AgCuS (space group Cmcm), (100) surface, 5.8 Å film by LDA (remark: doubtful: it includes the strain energy of another functional's geometry) -> γ_surf 0.58 J/m^2
rock-salt LiCl (space group Fm-3m), (001) surface, 10.2 Å film by GGA-PBEsol -> γ_surf 0.17 J/m^2
(100)-oriented orthorhombic PtHfSi2 surface (space group Pmn21), 8.2 Å thick film by LDA (remark: doubtful: it includes the strain energy of another functional's geometry) -> γ_surf 1.46 J/m^2
(100)-oriented tetragonal AlGa2PAs2 surface (space group I-4m2), 5.9 Å thick film by PBE+D3 (remark: doubtful: it includes the strain energy of another functional's geometry) -> γ_surf 0.90 J/m^2
(100)-oriented orthorhombic MoWTa surface (space group Fmm2), 6.4 Å thick film by PET-OMat-S (machine-learned potential) -> γ_surf 3.36 J/m^2
(100)-oriented monoclinic Rh2Ru5 surface (space group C2/m), 4.4 Å thick film by r²SCAN -> γ_surf 2.81 J/m^2
(001)-oriented monoclinic WMnO4 surface (space group P2/c), 7.5 Å thick film by PW91 (remark: doubtful: it includes the strain energy of another functional's geometry) -> γ_surf 0.96 J/m^2
(11-20)-oriented rhombohedral SnPbTe2 surface (space group R-3m), 4.5 Å thick film by WC (remark: doubtful: it includes the strain energy of another functional's geometry) -> γ_surf 0.31 J/m^2